{"compound": "KGaOS", "space_group": "Pmm2", "method": "SevenNet-0 (machine-learned potential)", "heat of formation [eV atom⁻¹]": -1.2}
{"compound": "CaLaCuSe3", "space_group": "P21/m, No. 11", "method": "HSE", "heat of formation [eV atom⁻¹]": -1.7}